First-principles data

ScK2SbTe4 (P2/m)
functional: r²SCAN
bulk modulus: 31 GPa

BiSbS3 (C2/m), 2D slab, 1 ML
functional: PBEsol+D3(BJ)
ionization energy: 6.2 eV

(010)-oriented Pd2B surface (Pnnm), slab thickness = 5.1 Å
functional: HSE
remark: doubtful: it includes the strain energy of another functional's geometry
surface energy: 1.7 J/m2

NaAlH4 (sodium alanate) (I41/a), point defect Al_Na×, 60-atom host supercell, chemical potentials taken from the elemental phases
functional: DFT-LDA
remark: doubtful: it includes the strain energy of another functional's geometry
formation energy: 2.6 eV

Ni3Pt3Ir (R-3)
functional: GGA-PBEsol
density of states within about 0.4 eV of the Fermi level: 1.569 states/eV per atom
spin polarisation near the Fermi level: -14.71 %
shear modulus (Hill average): 102.9 GPa
Young's modulus (Hill average): 273.5 GPa
elastic constant C11: 425.5 GPa
elastic constant C12: 207.7 GPa

PdAu3In2 (C2/m), (100) surface, 5.9 Å film
functional: GGA-PBEsol
surface energy: 1.1 J/m2

AlCo3Nb2 (P63/mmc)
functional: GGA-PBEsol
density of states within about 0.4 eV of the Fermi level: 1.270 states/eV per atom
shear modulus (Hill average): 90.00 GPa
Young's modulus (Hill average): 238.2 GPa
elastic constant C11: 401.7 GPa
elastic constant C12: 127.5 GPa
elastic constant C13: 147.3 GPa

Al3GaSc2N6 (P4mm), point defect Pb_Al (site 3 of 3), substitution level 1/12
functional: r²SCAN
substitution energy: 6.8 eV